Simulation summary

| Crystal | Symmetry | Case | Theory | Remark | Transition level ε(0/-1) measured from the VBM [eV] | Transition level ε(0/-1) measured down from the CBM [eV] |
|---|---|---|---|---|---|---|
| copper zinc indium sulfide (CuZn3InS5) | P1 | antisite Cu on the Zn sublattice (Cu_Zn), site at 0.99 0.4 0.79, multiplicity 1, Wyckoff letter a | DD-RSH-CAM | further charges may be stable | 1.55 | 1.34 |